Computed values

monoclinic Ta2MnCa2O8 (space group C2/c)
functional: r2SCAN+U
Ca-projected mean phonon frequency: 236 cm^-1
Mn-projected mean phonon frequency: 165 cm^-1
Ta-projected mean phonon frequency: 177 cm^-1
O-projected mean phonon frequency: 437 cm^-1

rhombohedral Sc7BCl12 (space group R3)
functional: r²SCAN
Sc-projected mean phonon frequency: 216 cm^-1
B-projected mean phonon frequency: 481 cm^-1
Cl-projected mean phonon frequency: 180 cm^-1

orthorhombic Zr2MgO5 (space group Cmcm)
functional: r²SCAN
Mg-projected mean phonon frequency: 296 cm^-1
Zr-projected mean phonon frequency: 238 cm^-1
O-projected mean phonon frequency: 431 cm^-1

LaMg2MnN4 (space group Pmn21)
functional: r²SCAN
La-projected mean phonon frequency: 117 cm^-1
Mg-projected mean phonon frequency: 315 cm^-1
Mn-projected mean phonon frequency: 333 cm^-1
N-projected mean phonon frequency: 479 cm^-1

rhombohedral In3TeSe3 (space group R-3)
functional: r2SCAN+rVV10
In-projected mean phonon frequency: 105 cm^-1
Te-projected mean phonon frequency: 89 cm^-1
Se-projected mean phonon frequency: 136 cm^-1

triclinic IrCuF6 (space group P-1)
functional: r²SCAN
first moment of the normalized phonon density of states: 295 cm^-1
Debye temperature from the mean lattice vibrational frequency: 567 K
max. phononic bandgap width: 75 cm^-1
zero-point energy: 54.9 meV atom⁻¹
specific heat at constant volume at 298 K: 0.444 J/(g K)

orthorhombic Zn3HgSe4 (space group Pmn21)
functional: r2SCAN+rVV10
Hg-projected mean phonon frequency: 63 cm^-1
Zn-projected mean phonon frequency: 146 cm^-1
Se-projected mean phonon frequency: 159 cm^-1

orthorhombic PbAgNaBr4 (space group Imma)
functional: r2SCAN+rVV10
Na-projected mean phonon frequency: 151 cm^-1
Ag-projected mean phonon frequency: 66 cm^-1
Pb-projected mean phonon frequency: 61 cm^-1
Br-projected mean phonon frequency: 90 cm^-1

tetragonal MgP (space group P42/mnm)
functional: r²SCAN
Mg-projected mean phonon frequency: 242 cm^-1
P-projected mean phonon frequency: 263 cm^-1

tetragonal MgKAs (space group P4/nmm)
functional: r2SCAN+rVV10
K-projected mean phonon frequency: 112 cm^-1
Mg-projected mean phonon frequency: 238 cm^-1
As-projected mean phonon frequency: 136 cm^-1

BaAu2F8 (space group I422)
functional: r²SCAN
Ba-projected mean phonon frequency: 97 cm^-1
Au-projected mean phonon frequency: 140 cm^-1
F-projected mean phonon frequency: 298 cm^-1

Sr3P6O6N8 (space group P-3)
functional: r²SCAN
Sr-projected mean phonon frequency: 111 cm^-1
P-projected mean phonon frequency: 602 cm^-1
O-projected mean phonon frequency: 493 cm^-1
N-projected mean phonon frequency: 673 cm^-1

tetragonal PtBa5Se4 (space group I4/mmm)
functional: r2SCAN+rVV10
Ba-projected mean phonon frequency: 85 cm^-1
Pt-projected mean phonon frequency: 53 cm^-1
Se-projected mean phonon frequency: 111 cm^-1

Rb2HgSnTe4 (space group I-42m)
functional: r2SCAN+rVV10
Rb-projected mean phonon frequency: 73 cm^-1
Hg-projected mean phonon frequency: 56 cm^-1
Sn-projected mean phonon frequency: 130 cm^-1
Te-projected mean phonon frequency: 90 cm^-1

monoclinic IrK4O4 (space group C2/m)
functional: r²SCAN
K-projected mean phonon frequency: 137 cm^-1
Ir-projected mean phonon frequency: 149 cm^-1
O-projected mean phonon frequency: 366 cm^-1

orthorhombic UCu3K2S5 (space group Cmcm)
functional: r²SCAN
K-projected mean phonon frequency: 111 cm^-1
Cu-projected mean phonon frequency: 115 cm^-1
U-projected mean phonon frequency: 109 cm^-1
S-projected mean phonon frequency: 231 cm^-1

orthorhombic InBiS3 (space group Pnma)
functional: r2SCAN+rVV10
Bi-projected mean phonon frequency: 75 cm^-1
In-projected mean phonon frequency: 117 cm^-1
S-projected mean phonon frequency: 229 cm^-1

trigonal Hf2N2S (space group P-3m1)
functional: r²SCAN
Hf-projected mean phonon frequency: 152 cm^-1
N-projected mean phonon frequency: 565 cm^-1
S-projected mean phonon frequency: 232 cm^-1

monoclinic RhSr8Si2O14 (space group C2)
functional: r²SCAN
Sr-projected mean phonon frequency: 140 cm^-1
Rh-projected mean phonon frequency: 251 cm^-1
Si-projected mean phonon frequency: 592 cm^-1
O-projected mean phonon frequency: 407 cm^-1

orthorhombic PtBa2H6 (space group Cmce)
functional: r²SCAN
Ba-projected mean phonon frequency: 87 cm^-1
Pt-projected mean phonon frequency: 76 cm^-1
H-projected mean phonon frequency: 974 cm^-1

monoclinic MgH2Se2O8 (space group P21/c)
functional: r²SCAN
Mg-projected mean phonon frequency: 304 cm^-1
H-projected mean phonon frequency: 1607 cm^-1
Se-projected mean phonon frequency: 335 cm^-1
O-projected mean phonon frequency: 456 cm^-1

tetragonal GaCu2BS4 (space group I-4)
functional: r²SCAN
Cu-projected mean phonon frequency: 124 cm^-1
Ga-projected mean phonon frequency: 184 cm^-1
B-projected mean phonon frequency: 557 cm^-1
S-projected mean phonon frequency: 307 cm^-1

rhombohedral GaMn (space group R-3m)
functional: r²SCAN
Mn-projected mean phonon frequency: 191 cm^-1
Ga-projected mean phonon frequency: 138 cm^-1

tetragonal AlHg2CuSe4 (space group I-4)
functional: r2SCAN+rVV10
Cu-projected mean phonon frequency: 121 cm^-1
Hg-projected mean phonon frequency: 58 cm^-1
Al-projected mean phonon frequency: 304 cm^-1
Se-projected mean phonon frequency: 154 cm^-1